Computed values

reduced-density amorphous InGaZnO4 (ρ = 5.24 g cm⁻³), O atom (of a hydroxyl; neighbours In at 2.14 Å (which has 6 O), In at 2.17 Å (5 O); H at 0.967 Å; 0.97 Å from the defect) at interstitial H (charge +1; as a hydroxyl; nearest metals In at 2.6 Å, In at 2.7 Å, Ga at 3.0 Å, Ga at 3.1 Å and Zn at 3.1 Å) | r2SCAN with a full core hole (remark: such values missed their lab check; a learned potential made the glass) | O K-edge XAS onset shift vs. the same atom in the defect-free structure 1.86 eV | shift in the center of gravity of the O K-edge absorption relative to the same atom without the defect 0.65 eV